Compound & Space group & Functional & Result \\
\hline
AlV$_2$N & P6$_3$/mmc & r2SCAN meta-GGA & volume 12 Å³/atom \\
Zr3InN & Cmcm & DFT (PBEsol) & near-Fermi-level density of states (DOS, window half-width ≈ 0.4 eV) 0.598 states/eV per atom \\
AgPd$_2$Y$_4$ & R-3m & DFT (PBEsol) & volume 24 Å³/atom \\
magnesium selenate & I-4 & DFT-LDA & wavenumber of the lowest-lying optical phonon at the Brillouin zone centre (negative if imaginary) 98.60 1/cm \\